Calculations on the (0 1 0) C2CsK surface [Pnma] (8.8 Å film) with DFT-r2SCAN yield an E_surf of 0.31 J/m^2. Calculations on the (0 0 1) facet of bismuth indate (BiInO3) [Pnma] (8.4 Å film) with DFT-PBEsol yield an E_surf of 0.85 J/m^2. Calculations on the (1 0 0) BaBiCdPSr surface [Cmc21] (6.9 Å film) with DFT-r2SCAN yield an E_surf of 0.68 J/m^2. Calculations on the (11-20) BiCsLiTl surface [R3m] (9.8 Å film) with DFT-PBEsol yield an E_surf of 0.33 J/m^2. Calculations on the (1 0 1) AgZr4 surface [I4/mmm] (9.4 Å film) with DFT-HSE06 (remark: doubtful: it includes the strain energy of another functional's geometry) yield an E_surf of 1.78 J/m^2. Calculations on the (1 0 0) orthorhombic ruthenium diboride surface (14.3 Å film) with DFT-HSE06 (remark: doubtful: it includes the strain energy of another functional's geometry) yield an E_surf of 2.84 J/m^2. With PBEsol+SOC, we obtain for the (1 0 0) Al5Co2Ta surface [I4/mmm] (3.9 Å film) (remark: doubtful: it includes the strain energy of another functional's geometry) an E_surf of 2.34 J/m^2. With HISS, we obtain for the (1 1 0) MoV3 surface [Fm-3m] (8.5 Å film) (remark: doubtful: it includes the strain energy of another functional's geometry) an E_surf of 2.82 J/m^2. Calculations on the (1 1 0) GaLa2Pd surface [P4/mmm] (10.3 Å film) with DFT (LDA) (remark: doubtful: it includes the strain energy of another functional's geometry) yield an E_surf of 0.92 J/m^2. Calculations on the (1 1 0) AgY3Zn2 surface [P4/mmm] (7.5 Å film) with DFT-HSE06 (remark: doubtful: it includes the strain energy of another functional's geometry) yield an E_surf of 1.14 J/m^2. With DFT-HSE06, we obtain for the (1 0 0) Ca2IrLa surface [Pnma] (7.5 Å film) (remark: doubtful: it includes the strain energy of another functional's geometry) an E_surf of 0.66 J/m^2. Calculations on the (0 0 1) CuGeZr surface [Pnma] (3.7 Å film) with DFT-HSE06 (remark: doubtful: it includes the strain energy of another functional's geometry) yield an E_surf of 1.93 J/m^2. With DFT-r2SCAN, we obtain for the (11-20) surface of CoAs2O6 [P-31m] (9.6 Å film) (remark: not the ground state) an E_surf of 1.35 J/m^2. With HSE03, we obtain for the (11-20) GaNiV surface [P-6m2] (8.1 Å film) (remark: doubtful: it includes the strain energy of another functional's geometry) an E_surf of 2.16 J/m^2. Calculations on the (1 1 0) AuMoV2 surface [P4/mmm] (11.0 Å film) with DFT-HSE06 (remark: doubtful: it includes the strain energy of another functional's geometry) yield an E_surf of 2.16 J/m^2. With DFT-PBEsol, we obtain for the (3 1 1) cubic GaPu3 surface (8.0 Å film) (remark: not the ground state) an E_surf of 1.47 J/m^2.